At the r²SCAN level, a Bi-on-Hg substitution in tetragonal silver mercury thallium sulfide AgHg2TlS4 (#121) (25% Bi-doped) shows a computed width of the largest electronic gap close to EF of 0.326 eV and a computed energy gap between occupied and unoccupied states of 0.000 eV.